Simulation summary

substitutional Cu on Ta sites at the (11-22) twin boundary of WC-type TaN (0.84 nm² per solute atom) was studied in GGA-PBEsol (remark: not checked against measurements; the solute relaxes over 1 Å off that site), where its E_seg at the most stable segregation site, relative to a substitutional site in bulk TaN (negative if bound) equals -2.03 eV.